Calculated properties

At the revPBE+D3 level, Ti2AlN (P63/mmc) shows a cell parameter a of 2.936 angstrom and a unit-cell edge length c of 13.412 angstrom. Measurements on Ti2AlN (P63/mmc) find a = 2.991 Å (hexagonal H phase).